{"compound": "Cu(111) (clean surface)", "system": "C atom (bonded to 3 H and N; one of 4 alike) of intact adsorbed SiMe2(NMe2)2, adsorbed at an areal density of 1.14/nm²", "method": "r2SCAN ΔSCF on r2SCAN+rVV10 geometries", "remark": "not checked against measurements", "initial-state part of the C 1s shift (relative to C bonded to 3 H and N in gaseous SiMe2(NMe2)2, after adding the adsorbate-free surface's work function) [eV]": 1.88}